DFT results

When monoclinic potassium ruthenium bromide K2RuBr6 (space group C2/m) is calculated with PBEsol, the volume per atom is 29.2 Å³/atom.

When a substitutional Cd impurity at the Cu site in tetragonal intermetallic YScAgCu (space group P4mm) (substitution level 1/8) is calculated with PBEsol, the substitutional energy is 0.02 eV.

When the neutral Mg vacancy in orthorhombic cesium magnesium zinc arsenide CsMg2Zn2As3 (space group Pmmm) (simulation box of 32 atoms) is calculated with HSE06, the calculated maximum gap around the Fermi energy is 1.256 eV and the calculated HOMO-LUMO energy gap ΔEHL is 0.000 eV.

When the (110) surface of CuGeP2 (space group I-42d) (3.7 Å film) is calculated with HSE06, the density of electronic states g(E) within roughly 0.2 eV on either side of the Fermi level is 0.343 states/eV per atom.

We ran AM05 on the neutral Ir vacancy in cubic intermetallic Ir3In7 (space group Im-3m) (simulation box of 40 atoms) and found that its calculated HOMO-LUMO energy gap ΔEHL is 0.000 eV.

When a substitutional Mo impurity at the Bi site in rhombohedral Ba2BiTaO6 (substitution level 1/4) is calculated with r2SCAN (remark: doubtful), the largest atomic spin magnetic moment is 1.956 μ_B.

We ran r2SCAN on a substitutional Zr impurity at the Ti site (7-fold site) in tetragonal titanium telluride Ti5Te4 (space group I4/m) (substitution level 1/15) and found that its density of electronic states g(E) within roughly 0.4 eV on either side of the Fermi level is 0.843 states/eV per atom.

We ran GFN1-xTB (tight binding) on Nb substituting for Ti in TiMoS4 (space group P-6m2) (11.1% Nb) (remark: doubtful: it relaxed to a cell whose proportions differ from the given one's by over 8%) and found that its density of electronic states g(E) within roughly 0.4 eV on either side of the Fermi level is 0.406 states/eV per atom.

We ran r2SCAN on monoclinic AgSbSeS2 (space group Cm) and found that its D_calc is 4.834 g/cc, its mean nearest-neighbour distance is 2.499 Å, its cell parameter a is 14.63 Å, its cell parameter along the b axis is 3.844 Å, its c-axis lattice parameter is 9.767 Å and its β angle of the conventional unit cell is 111.2 degrees.

We ran SOGGA on monoclinic intermetallic Mg8YAg4 (space group C2/m) and found that its density of electronic states g(E) within roughly 0.4 eV on either side of the Fermi level is 0.498 states/eV per atom.

When the neutral Sc vacancy (next to 2 Se) in monoclinic Sc6Te2Se (space group C2/m) (simulation box of 27 atoms) is calculated with rev-vdW-DF2, the density of electronic states g(E) within roughly 0.4 eV on either side of the Fermi level is 0.925 states/eV per atom.

When tetragonal intermetallic MnReIr8 (space group P4/m) is calculated with r2SCAN, the volume per atom is 14.2 Å³/atom.